MS1 run on Cs2VI3F (space group Immm), +3% strain applied along the [010] axis finished: maximum local spin moment = 2.694 μB
DFT-PBEsol run on MoIr2 (space group Cmcm) finished: lowest optical-branch frequency at the BZ center (negative for an imaginary mode) = 101.3 cm^-1
DFT (LDA) run on hexagonal perovskite BaNiO3 finished: calculated energy band gap = 0.95 eV
DFT-HSE06 run on ScInSe2 (space group R-3m) finished: calculated lowest direct bandgap = 1.333 eV
DFT-PBEsol run on La2Ru2Zn (space group Immm) finished: lowest optical-branch frequency at the BZ center (negative for an imaginary mode) = 57.46 cm^-1
DFT-HSE06 run on TiPdCuGa (space group F-43m) finished: enthalpy of formation = -0.56 eV per atom
DFT-PBEsol run on ordered BaSe0.25Te0.75 (space group Pmmm), at a pressure of 4.5 GPa (remark: without LO-TO splitting) finished: highest-frequency Γ mode without LO–TO splitting = 140 cm^-1
PET-OMat-S (machine-learned potential) run on BaAlGaSiSe6 (space group P1) finished: enthalpy of formation = -0.95 eV per atom
DFT-HSE06 run on ordered TlI0.75Cl0.25 (space group Cm) (remark: doubtful: it includes the strain energy of another functional's geometry) finished: E_mix (ref. TlI and TlCl, both Cmcm) = 11.13 meV atom⁻¹
DFT-PBEsol run on ordered In0.6Ga0.4As0.2Sb0.8 (space group R3m), uniaxial ε_[0001] = -2.25%, ε_⊥ = 0 finished: E_strained − E_unstrained = 4.584 meV atom⁻¹, axial stress under uniaxial loading (tensile positive) = -2.138 GPa
DD-PBE0 run on NaBiTi2O6 (space group C2/m) finished: calculated energy band gap = 4.73 eV; vs experiment: Na0.5Bi0.5TiO3 (alloy, R3c): optical gap 3.03 eV (ceramic, UV-visible)
DD-r²SCANH run on Ba3PtO4 (space group I4/mmm), (001)-plane biaxial strain: -0.5% finished: calculated energy band gap = 3.56 eV
DFT-r2SCAN run on HfNb2C3 (space group P-3m1) finished: ab-plane electron-phonon resistivity at 300 K = 27.61 micro-ohm cm, c-axis resistivity due to electron-phonon scattering at 300 K = 30.71 micro-ohm cm, λ = 0.687, conduction-electron mean free path at 300 K = 4.530 nm
HSEsol run on HgCdTe2 (space group P3m1), on the lattice of PbCdTe2 finished: calculated energy band gap = 0.18 eV
PET-MAD-S 1.6 (machine-learned potential) run on CsBaF3 (space group R3c) finished: VRH shear modulus G = 6.04 GPa, aggregate Young's modulus Y (VRH) = 16.97 GPa, elastic modulus C11 = 52.70 GPa, elastic modulus C12 = 35.42 GPa, elastic modulus C13 = 24.69 GPa, elastic modulus C33 = 26.92 GPa
DFT-HSE06 run on TaNbSi2P2 (space group P4mm) (remark: doubtful: it includes the strain energy of another functional's geometry) finished: enthalpy of formation = -0.75 eV per atom